DFT results

Formula  Space group  Case  Theory  Density of states within about 0.4 eV of the Fermi level [states/eV per atom]
PtPd4InGe  P4/mmm  neutral In-on-Pd antisite, 28-atom cell  PBEsol  0.223